Calculations on an ordered monolayer of the phosphonic acid C12H11O3P (R-PO(OH)2 → RPO3H* + ½ H2, R = biphenyl-4-yl) on unmodified nickel (111) (coverage 3.85 molecules nm⁻², 2 per surface cell) with BEEF-vdW on rev-vdW-DF2 geometries (remark: not checked against measurements; uncertain by about 0.2 μB) yield a FM slab spin moment difference, coated minus uncoated of 0.2 μB per molecule.